When the (0001) face of Au2Cu3 (R-3m) (slab thickness = 10.7 Å) is calculated with r2SCAN+rVV10 (remark: doubtful), the vacuum work function is 4.7 eV.

When the (100) face of RhCu5 (Cmmm) (slab thickness = 7.3 Å) is calculated with HSE, the vacuum work function is 4.6 eV.

When the (11-20) surface of CdSn2As2 (R-3m) (4.0 Å film) is calculated with optB88-vdW, the vacuum work function is 4.4 eV.

When the (100) surface of TiNbAu (P4/nmm) (8.3 Å film) is calculated with GGA-PBEsol, the vacuum work function is 3.9 eV.